DFT results

Mg₄CdS₅ (#119), S on the Cd site; r²SCAN with HSE06 band edges; (−1/−2) CTL above the VBM: 2.46 eV; (−1/−2) CTL below the CBM: 1.28 eV
rock-salt LaP (Fm-3m), interstitial P; r²SCAN+rVV10 with HSE06 band edges (remark: further charges may be stable); (+3/+2) CTL above the VBM: 0.12 eV; (+3/+2) CTL below the CBM: 0.01 eV; (+2/+1) CTL above the VBM: 0.12 eV; (+2/+1) CTL below the CBM: 0.01 eV; (+1/0) CTL above the VBM: 0.12 eV; (+1/0) CTL below the CBM: 0.00 eV
GaN (gallium nitride), Ti interstitial; HSE06 hybrid DFT; (+4/+3) CTL above the VBM: 0.77 eV; (+4/+3) CTL below the CBM: 2.43 eV; (+3/+2) CTL above the VBM: 1.79 eV; (+3/+2) CTL below the CBM: 1.41 eV
K₅Y₂Si₄O₁₃F (#11), F vacancy; DD-RSH-CAM (remark: further charges may be stable); (+1/0) CTL above the VBM: 5.85 eV; (+1/0) CTL below the CBM: 2.79 eV; (0/−1) CTL above the VBM: 7.42 eV; (0/−1) CTL below the CBM: 1.21 eV
InAlSb₂ (#115), H interstitial; HSE06 hybrid DFT; (+1/−1) CTL above the VBM: 0.58 eV; (+1/−1) CTL below the CBM: 0.68 eV
BaAs₂ (#7), substitutional Se impurity at the As site, Wyck. 2a, frac. coords. 0.72 0.15 0.25; HSE06 hybrid DFT; (+1/0) CTL above the VBM: 0.71 eV; (+1/0) CTL below the CBM: 0.11 eV
Ag2SiSe3 (P21/c), interstitial H; DD-RSH-CAM; (+1/−1) CTL above the VBM: 1.25 eV; (+1/−1) CTL below the CBM: 0.92 eV
MgCdTe₂ (#156), Te vacancy, Wyck. 1a, frac. coords. 0 0 0.63; DD-RSH-CAM (remark: further charges may be stable); (+2/0) CTL above the VBM: 1.41 eV; (+2/0) CTL below the CBM: 1.38 eV; (0/−2) CTL above the VBM: 2.46 eV; (0/−2) CTL below the CBM: 0.33 eV
Mg₂CdS₃ (#43), Cd on the Mg site, Wyck. 8a, frac. coords. 0 0 0.5; r²SCAN with HSE06 band edges; (+1/0) CTL above the VBM: 0.05 eV; (+1/0) CTL below the CBM: 3.53 eV
antifluorite sodium selenide, Se vacancy; HSE06 hybrid DFT (remark: further charges may be stable); (+2/+1) CTL above the VBM: 1.39 eV; (+2/+1) CTL below the CBM: 1.66 eV; (+1/0) CTL above the VBM: 2.28 eV; (+1/0) CTL below the CBM: 0.76 eV
RbMgAsI6 (P312), Ge on As's site; r²SCAN+rVV10 with HSE06 band edges; (0/−1) CTL above the VBM: 1.53 eV; (0/−1) CTL below the CBM: 1.69 eV
CaTa₂O(P₄O₁₃)(P₂O₇) (#12), substitutional La impurity at the Ca site; r²SCAN with HSE06 band edges (remark: further charges may be stable); (+1/0) CTL above the VBM: 3.85 eV; (+1/0) CTL below the CBM: 0.96 eV
YF3 (P63/m), F vacancy; DD-RSH-CAM (remark: further charges may be stable); (+1/0) CTL above the VBM: 10.26 eV; (+1/0) CTL below the CBM: 4.03 eV; (0/−1) CTL above the VBM: 11.31 eV; (0/−1) CTL below the CBM: 2.98 eV
Hg₂GeSiAs₄ (#82), Hg vacancy, Wyckoff site 2c, atomic coordinates 0, 0.5, 0.25; HSE06 hybrid DFT; (0/−1) CTL above the VBM: 0.04 eV; (0/−1) CTL below the CBM: 0.05 eV
alpha-aluminum oxide, pair made of a substitutional C impurity at the O site and a Cu interstitial; PBE0 (remark: C_O–Cu_i(+7) may not be converged; C_O–Cu_i(+5) can rearrange into a lower defect; C_O–Cu_i(+5) may not be converged; the host may rearrange around C_O–Cu_i(+5); the host may rearrange around C_O–Cu_i(+7); a level of C_O–Cu_i may be missing); (+7/+5) CTL above the VBM: 1.06 eV
HgZnS2 (Pmn21), Li on Zn's site; r²SCAN with HSE06 band edges; (0/−1) CTL above the VBM: 0.03 eV; (0/−1) CTL below the CBM: 1.46 eV